Formula	Space group	Case	Theory	Remark	Result
F2 H4 K3 Tl3	No. 5	on the lattice of Cs3K3H4F2	PBEsol	-	calculated lowest direct band-gap energy E$_{dir}$ 0.588 eV
C$_{6}$H$_{4}$INO	No. 4	-	LDA	-	calculated lowest direct band-gap energy E$_{dir}$ 0.446 eV
NaLi2AcP2	P-3m1	+0.8% uniaxial strain along [0001]	HSE06	-	calculated lowest direct band-gap energy E$_{dir}$ 1.845 eV; median of the optical transition energies 4.839 eV; strain energy 0.305 meV per atom; longitudinal stress in uniaxial tension (+) or compression (−) 0.724 GPa
Mg2 S2 Sn1 Te1	No. 156	-	MVS	-	calculated lowest direct band-gap energy E$_{dir}$ 2.187 eV
Al3 Ga2 N4 P2 Sc1	No. 8	-1% biaxial strain in the (001) plane	N12	doubtful: the gap is so narrow that the bands may be crossed or inverted	calculated lowest direct band-gap energy E$_{dir}$ 0.131 eV
Hf3 S5 Se3 Sn1	No. 156	-	HSE03	-	calculated lowest direct band-gap energy E$_{dir}$ 1.544 eV
SrPdO3	P63/mmc	on the lattice of SrNiO3	vdW-DF3-opt1	-	calculated lowest direct band-gap energy E$_{dir}$ 0.975 eV
C$_{6}$H$_{6}$BFO$_{2}$	No. 14	+2% biaxial strain in the (010) plane, other dimensions held	GW (G₀W₀@PBE)	-	calculated lowest direct band-gap energy E$_{dir}$ 6.491 eV